DFT results

| Compound | Symmetry | Case | Theory | Remark | Result |
|---|---|---|---|---|---|
| Hf3Cu4Si4 | C2/m | neutral hydrogen interstitial defect, 33-atom simulation cell | r2SCAN+D3(BJ)+SOC | - | DOS within ~0.4 eV of EF 0.357 states/eV per atom |
| Ba2MgAu4Si3 | P-4m2 | aluminum-for-silicon substitution (4-fold site), sublattice concentration 1/12 | HISS | - | DOS within ~0.4 eV of EF 0.326 states/eV per atom |
| LaAuIn | Pnma | - | DFT-HSE06 | - | DOS within ~0.4 eV of EF 0.568 states/eV per atom |
| AuSnSb2 | Cmmm | - | PET-OMat-S (machine-learned potential) | without LO-TO splitting | highest phonon wavenumber at q = 0 (without LO–TO splitting) 131 cm-1 |
| K2HfH6 | P-62m | (10-10) slab, d_slab = 16.3 Å | WC | - | theoretical band gap Eg 3.22 eV |
| ZrCd | P4/nmm | neutral cadmium on the zirconium site, 36-atom simulation cell | HISS | - | DOS within ~0.4 eV of EF 0.522 states/eV per atom |
| Ta2WVS8 | P3m1 | neutral sulfur vacancy (site 1 of 8), 36-atom simulation cell, with respect to the elemental phases | r2SCAN+D3(BJ) | doubtful: it includes the strain energy of another functional's geometry | energy of formation 3.13 eV |
| Mg2YPd5 | I4/mmm | Cd substituting for Mg, 1 in 8 | r2SCAN+SOC | doubtful: it includes the strain energy of another functional's geometry | substitution energy E_sub 0.55 eV |
| Ca3PdIn3Ge2 | P-62m | (10-10) slab, d_slab = 12.6 Å | optB88-vdW | - | DOS within ~0.2 eV of EF 0.517 states/eV per atom |
| BaSr4Ca4 | I4/mmm | neutral barium on the strontium site, 27-atom simulation cell | DFT-r2SCAN | - | DOS within ~0.4 eV of EF 1.226 states/eV per atom |
| HfTiS2Se2 | P2/m | neutral selenium vacancy, 24-atom simulation cell | rev-vdW-DF2 | - | DOS within ~0.4 eV of EF 0.479 states/eV per atom |
| HfZr3Se8 | R-3m | - | rVV10 | doubtful: the gap is so narrow that the bands may be inverted | mh* (harmonic average over directions) 0.253 mₑ |